Crystal  Symmetry  Case  Functional  Remark  Result
H–Si(100)(2×1) with one Si–H bond per dimer atom  -  band of the antisymmetric Si-O stretch of O bonded to C and Si (mixed with the skeletal bend at Si bonded to C, two O and Si; one mode per cell) at the reacting site after the step Si-H* + Si(nPr)(OMe)3 → Si-Si(nPr)(OMe)2* + MeOH, 1.2 nm² supercell  DFT (PBEsol)  the product may have lower forms  harmonic normal-mode frequency 792 cm-1
α-quartz SiO2  P3221  B on Si's site next to interstitial Cu, charge +1, C1 symmetry, local vibrational mode: the 3rd highest of 3, in a phonon gap  PBEsol at r2SCAN's lattice  its lab check passed, but had no case like this  mode frequency (harmonic) 918 cm-1